{"formula": "molybdenum interstitial in hydrogenated SiCN glass, 39 at.% hydrogen", "case": "Fermi level at the middle of the band gap", "xc": "DFT (r2SCAN)", "remark": "not checked against measurements; the glass is a bond-switching model; no lower charge was tried", "energetically favored charge state [e]": 0.00}
{"formula": "Ga/Nb co-substituted Hf0.5Zr0.5O2 (monoclinic, P21/c) with cation fractions of 12.5% and 12.5%, respectively", "case": "fully relaxed, single Hf12Zr12Ga4Nb4O64 SQS", "xc": "r2SCAN+rVV10", "mean static dielectric constant at fixed strain": 20.5, "lowest principal clamped static permittivity ε^S": 16.9, "intermediate principal static dielectric constant at constant strain": 21.2, "maximum principal static dielectric constant, strain-clamped": 23.2}
{"formula": "rock-salt ScP", "sg": "Fm-3m, cubic", "case": "after r2SCAN structural relaxation", "xc": "DFT (r2SCAN)", "Sharvin conductance per unit area through the (001) plane [×10¹⁵ S/m²]": 0.149, "Sharvin conductance per unit area through the (110) plane [×10¹⁵ S/m²]": 0.152, "Sharvin conductance per unit area through the (111) plane [×10¹⁵ S/m²]": 0.156}
{"formula": "single Co adatom on Mo(1 ML, pseudomorphic)/Ru(0001)", "xc": "DFT (PBEsol)", "remark": "the same calculation in r2SCAN+rVV10 missed its lab check on metal adatoms; functionals disagree on its spin; the added element's arrangement is assumed", "Ead, free-atom reference (negative for exothermic adsorption) [eV]": -5.274}